Simulation summary

When one impact of a neutral 50 eV Ar atom on clean (110)-oriented tungsten surface (incident at 30° from the normal, on a line that passes 1.73 Å from W at the top and 0.96 Å from W at the top, slab at 0 K, at the moment of the greatest force on the projectile) is calculated with r²SCAN (remark: not checked against measurements; one trajectory, not a mean), the potential energy change ΔE_pot from the resting slab and far-off projectile is 33.30 eV.

When one impact of a neutral 25 eV Ar atom on bare anatase TiO2(101) (incident along the normal, aimed at a point 0.1 Å from the highest Ti atom, on a line that passes 1.58 Å from O at the top and 0.10 Å from Ti 0.9 Å below the top, slab at 0 K, at the moment of the greatest force on the projectile) is calculated with PBEsol on r2SCAN geometries (remark: not checked against measurements; one trajectory, not a mean), the potential energy change ΔE_pot from the resting slab and far-off projectile is 14.77 eV.

When one impact of a neutral 35 eV Ar atom on Mo(110)(2×1)-O at half-monolayer coverage, threefold-hollow sites (incident along the normal, aimed at a point 0.1 Å from the highest atom, which is O, on a line that passes 0.10 Å from O 1.1 Å above the top and 1.65 Å from Mo at the top, slab at 0 K, at the moment of the greatest force on the projectile) is calculated with RPBE on r2SCAN geometries (remark: not checked against measurements; one trajectory, not a mean), the potential energy change ΔE_pot from the resting slab and far-off projectile is 17.13 eV.

When one impact of a neutral 25 eV F atom on free sheet of graphene (incident along the normal, aimed at a point 0.1 Å from the highest C atom, on a line that passes 0.10 Å from C at the top and 1.36 Å from C at the top, slab at 0 K, at the moment of the greatest force on the projectile) is calculated with r2SCAN+rVV10 on r2SCAN geometries (remark: not checked against measurements; one trajectory, not a mean), the potential energy change ΔE_pot from the resting slab and far-off projectile is 14.11 eV.

We ran RPBE on r2SCAN geometries on one impact of a neutral 25 eV H atom on Si(100)-(2×1) with H-saturated dimers (1 H on each dimer Si) (incident along the normal, on a line that passes 1.92 Å from Si 1.2 Å below the top and 0.14 Å from Si 2.5 Å below the top, slab at 0 K, at the moment of the greatest force on the projectile) (remark: not checked against measurements; the pseudopotentials make the closest collision's repulsion too low; one trajectory, not a mean) and found that its potential energy change ΔE_pot from the resting slab and far-off projectile is 22.93 eV.

When one impact of a neutral 50 eV Kr atom on fluorinated (-111) surface of monoclinic HfO2 with 18.3 fluorine atoms per square nanometer (incident along the normal, on a line that passes 1.14 Å from F 1.0 Å above the top and 1.30 Å from Hf 0.5 Å below the top, slab at 0 K, at the moment of the greatest force on the projectile) is calculated with RPBE on r2SCAN geometries (remark: not checked against measurements; one trajectory, not a mean), the potential energy change ΔE_pot from the resting slab and far-off projectile is 21.92 eV.

We ran r2SCAN+rVV10 on r2SCAN geometries on one impact of a neutral 50 eV Ar atom on initially bare TiN(100), after adding 8.4 Cl per nm² (incident along the normal, aimed at a point 0.1 Å from the highest atom, which is Cl, on a line that passes 0.10 Å from Cl 2.2 Å above the top and 0.10 Å from Ti at the top, slab at 0 K, at the moment of the greatest force on the projectile) (remark: not checked against measurements; one trajectory, not a mean) and found that its potential energy change ΔE_pot from the resting slab and far-off projectile is 25.19 eV.

We ran RPBE on r2SCAN geometries on one impact of a neutral 50 eV Ar atom on bare Cu(111) (incident at 55° from the normal, on a line that passes 1.26 Å from Cu at the top and 0.38 Å from Cu at the top, slab at 0 K, at the moment of the greatest force on the projectile) (remark: not checked against measurements; one trajectory, not a mean) and found that its potential energy change ΔE_pot from the resting slab and far-off projectile is 14.24 eV.

We ran PBEsol on r2SCAN geometries on one impact of a neutral 25 eV Ar atom on amorphous SiO2 with 4.1 Si-CH3 per nm² (incident along the normal, on a line that passes 1.54 Å from O 3.2 Å below the top and 1.40 Å from O 5.8 Å below the top, slab at 0 K, at the moment of the greatest force on the projectile) (remark: not checked against measurements; one trajectory, not a mean; a learned potential made the glass) and found that its potential energy change ΔE_pot from the resting slab and far-off projectile is 13.79 eV.

When one impact of a neutral 50 eV Ar atom on Cl/Si0.5Ge0.5(100)-(2×1) at a coverage of 1 Cl per dimer atom (incident along the normal, aimed at a point 0.1 Å from the highest Si atom, on a line that passes 0.64 Å from Cl 1.9 Å above the top and 0.10 Å from Si at the top, slab at 0 K, at the moment of the greatest force on the projectile) is calculated with r²SCAN (remark: not checked against measurements; one trajectory, not a mean), the potential energy change ΔE_pot from the resting slab and far-off projectile is 20.65 eV.